Calculated properties

Ni5 Ta1 in No. 12, (1 0 0)-oriented surface, 3.8 Å thick layer; HSE12s; DOS within ~0.2 eV of EF: 0.555 states/eV per atom
WMo2Si6 in Fmmm, (001) surface, 13.6 Å film; HSE06; computed Eg: 0.00 eV
Cu2 Sc1 Y1 in No. 123; PET-OMat-S (machine-learned potential); average volume per atom: 19.0 Å³/atom
Cd4 Mg1 O5 in No. 139, (1 1 0)-oriented surface, 9.3 Å thick layer; HSE06; computed Eg: 1.29 eV
CaZnGe in P63/mmc, (11-20) surface, 6.4 Å film; r²SCAN; mean NN distance: 2.635 Å; z_max − z_min of the slab's atomic positions: 4.663 Å; smallest interatomic separation: 2.391 Å
Nb1 P2 Ta1 in No. 5; rev-vdW-DF2; computed gap between the highest occupied and lowest unoccupied levels: 0.000 eV
Se1 Te1 V6 in No. 200; PBEsol; average volume per atom: 13.5 Å³/atom
Al1 Hf2 Zr1 in No. 123, lead substituting for aluminum (Pb_Al), 1-in-8 replacement; r²SCAN-L (remark: doubtful: it includes the strain energy of another functional's geometry); substitution energy: 0.88 eV
Ga1 N4 Sc2 Y1 in No. 160; r²SCAN0; computed maximum gap around the Fermi energy: 2.192 eV; computed gap between the highest occupied and lowest unoccupied levels: 2.192 eV
Be1 Se4 Zn3 in No. 160; WC; computed Eg: 1.48 eV
Cd1 S8 Zn7 in No. 6; HSE06; computed maximum gap around the Fermi energy: 3.058 eV; computed gap between the highest occupied and lowest unoccupied levels: 3.058 eV
Al1 Mo1 Ti1 W1 in No. 216; EAM (force field); shear modulus (VRH average): 55.73 GPa; modulus of elasticity (Hill average): 149.9 GPa; second-order elastic constant C11: 207.5 GPa; second-order elastic constant C12: 137.2 GPa; second-order elastic constant C44: 75.94 GPa; ν_VRH: 0.344